First-principles data

According to GGA-PBEsol, CuInPI (space group I2_12_12_1) (-3% biaxial strain parallel to (100)) has a volume of 25.7 Å³ per atom.
At the GGA-PBE level, Fe4V4Ge7 (space group I4/mmm) shows a volume of 13.6 Å³ per atom.